Calculated properties

tetragonal ordered ZnSe0.5Te0.5 (#115) / SevenNet-l3i5 (machine-learned potential) / volume: 26.5 Å³/atom